DFT results

gas-phase electron-impact dissociative ionization e + BFBr₂ → BBr₂⁺ + F + 2e
functional: r²SCAN-D4//ωB97X-D3(BJ)
remark: not checked against measurements
thermodynamic threshold energy at 0 K: 14.09 eV

I⁻ production by DEA to gas-phase CHClBrI with CHClBr as the neutral fragment
functional: CCSD(T)//ωB97X-D3(BJ)
remark: not checked against measurements
thermodynamic threshold energy at 0 K: -1.06 eV

gas-phase ion-pair formation e⁻ + Nb(O)Me → NbMe⁺ + O⁻ + e⁻
functional: PBE0-D3(BJ)//ωB97X-D3(BJ)
remark: not checked against measurements
thermodynamic threshold energy at 0 K: 12.75 eV

gas-phase dissociative electron attachment e⁻ + Ni(NMe2) → Ni + NMe2⁻
functional: CCSD(T)//ωB97X-D3(BJ)
remark: not checked against measurements; spin-contaminated
thermodynamic threshold energy at 0 K: 1.93 eV

dissociative electron capture by gaseous BF(OH)₂ to form the BF(OH)⁻ anion and neutral OH
functional: PBE0-D3(BJ)//ωB97X-D3(BJ)
remark: not checked against measurements
thermodynamic threshold energy at 0 K: 5.56 eV

gas-phase dissociative ionization e⁻ + TiCl2(NMe2)2 → TiCl(NMe2)2⁺ + Cl + 2 e⁻
functional: B2GP-PLYP-D3(BJ)//ωB97X-D3(BJ)
remark: not checked against measurements
thermodynamic threshold energy at 0 K: 10.97 eV

gas-phase reaction e + WOCl₄(C₂H₄) → C₂H₄⁺ + WOCl₄ + 2e
functional: PBE0-D3(BJ)//ωB97X-D3(BJ)
remark: not checked against measurements
thermodynamic threshold energy at 0 K: 10.48 eV

gas-phase dissociative electron attachment e⁻ + (CF3)2C=CH2 → CF3CCH2 + CF3⁻, parent molecule: hexafluoroisobutene
functional: ωB97M-V//ωB97X-D3(BJ)
remark: not checked against measurements
thermodynamic threshold energy at 0 K: 2.78 eV